First-principles data

Q: What does PBEsol give for Rh4Ag5 (I4/mmm, No. 139)?
A: The volume is 15.1 Å³/atom.

Task: estimate the HSE06 result for CaGaAsO (P6_3mc, No. 186).
Answer: volume 19.0 Å³/atom

Q: What does r2SCAN give for Al3In2GaN2As4 (Cm)?
A: The volume is 19.9 Å³/atom.

Q: What does PBEsol give for RuPt4Pd (P4/mmm, No. 123)?
A: The volume is 14.6 Å³/atom.